Rb2Zn(N3)4 (space group Pca21) by r²SCAN => average electron effective mass 4.90 m0
ordered Cs1.5Na1.5Bi (space group P3m1) by r²SCAN+rVV10 => average electron effective mass 0.13 m0
Li3Ce2AgS6 (space group C2/m) by r²SCAN => average electron effective mass 36.00 m0
InRhTeO6 (space group P-31c) by r²SCAN => average electron effective mass 0.38 m0